Calculations on ordered Mg0.5Hg0.5Se (I-42d) with r2SCAN+rVV10 yield a formation energy of -0.83 eV/atom.

Calculations on Pd2CeGe2 (I4/mmm) with r2SCAN yield a formation energy of -0.84 eV/atom.

Calculations on Fe9O10 (P-1) with HSE06 yield a formation energy of -1.57 eV/atom.

Calculations on ZrFe5Si3 (P4/mmm) with r2SCAN yield a formation energy of -0.40 eV/atom.

Calculations on Sn2Ca3O7 (Cmcm) with r2SCAN yield a formation energy of -2.58 eV/atom.

Calculations on TaCuF6 (R-3) with r2SCAN+rVV10 yield a formation energy of -2.92 eV/atom.

With r2SCAN, we obtain for orthorhombic BeSiN2 (Pna21) a formation energy of -1.40 eV/atom.

With HSE06, we obtain for AgCsP2O6 (P21/c) a formation energy of -2.02 eV/atom.

Calculations on MnNa2O3 (C2/m) with r2SCAN+U yield a formation energy of -1.94 eV/atom.

Calculations on AlGeSe3 (R-3) with rev-vdW-DF2 yield a formation energy of -0.55 eV/atom.

With r2SCAN+rVV10, we obtain for Ca2O2F2 (C2/m) a formation energy of -3.25 eV/atom.

With r2SCAN, we obtain for MgFe4Al (F-43m) a formation energy of 0.06 eV/atom.

With r2SCAN, we obtain for GdTe2 (P4/nmm) a formation energy of -1.37 eV/atom.

With r2SCAN, we obtain for pseudocubic Si3P4 (P-43m) a formation energy of -0.14 eV/atom.

With r2SCAN, we obtain for Mo15Se19 (P63/m) a formation energy of -0.58 eV/atom.

Calculations on ordered Hg0.25Zn0.75Te (I-42m) with r2SCAN yield a formation energy of -0.47 eV/atom.